Calculated properties

NaPuCO₅ [P6₃/mmc], (112̄0) biaxial strain, ε = +2.4%
functional: HSE06
highest spin magnetic moment among all atomic sites: 2.433 Bohr magnetons

AgCNO [Pnnm]
functional: r2SCAN
volume per atom: 14.7 A^3/atom

B2PAs [R3m]
functional: r2SCAN-L
me*: 0.31 m₀

HgSn4S2Te3 [I4/mmm]
functional: r2SCAN
volume per atom: 29.2 A^3/atom

CaTiCl5 [C2/c]
functional: r2SCAN
remark: doubtful
hole eff. mass (directional harmonic avg.): 4.692 m₀

TiCr2S6 [C2/m], -1.5% uniaxial strain along [010]
functional: HSE06
mean density of states in a window of roughly ±0.2 eV centred on EF: 0.290 states/eV per atom
spin polarization around the Fermi energy: 35.82 %
highest spin magnetic moment among all atomic sites: 2.795 Bohr magnetons

Hf₂CN [P4/nmm]
functional: r2SCAN
calculated E_gap: 0.00 eV

arsenic(V) chloride [C2/m]
functional: r2SCAN+D3(BJ)
calculated E_gap: 1.47 eV

Ca2RuSbO6 [C2/m]
functional: MACE-MPA-0 (machine-learned potential)
remark: without LO-TO splitting
highest-frequency Γ mode without LO–TO splitting: 546 cm^-1

RuIrO₄ [Pmn2₁], (001) biaxial strain, ε = -1.2%
functional: PBEsol+DMFT
long-time d-shell moment in the paramagnet (maximum over sites): 0.374 Bohr magnetons
largest equal-time local magnetic moment of any d shell: 1.525 Bohr magnetons
quasiparticle mass renormalisation: 1.220

FeCo2Pt5 [Cmmm]
functional: PBEsol+DMFT
long-time d-shell moment in the paramagnet (maximum over sites): 2.627 Bohr magnetons
largest equal-time local magnetic moment of any d shell: 2.837 Bohr magnetons

ZnGa₃AsTe₄ [P1]
functional: PET-OMAD-S (machine-learned potential)
formation enthalpy: -0.32 eV atom⁻¹